First-principles data

Formula; Case; Functional; Remark; E_B(Zn 2p) − ⟨E_B(Zn 2p, defect-free film)⟩ [eV]
amorphous-phase InGaZnO4; "Zn atom (neighbours O at 1.91, 2.01 and 2.03 Å; H at 1.67 Å; nearest metal Zn at 2.98 Å; 1.67 Å from the defect) at interstitial H (charge -1; as H on metal; nearest metals Zn at 1.7 Å, Zn at 1.7 Å, Zn at 2.6 Å, Zn at 2.8 Å and Zn at 3.3 Å)"; LAK ΔSCF on r²SCAN geometries; "not checked against measurements; a learned potential made the glass; usually not the lowest form at this charge; includes a lasting rearrangement of the glass; without the cell's charged background, about 0.2 eV higher per unit of positive charge"; -0.05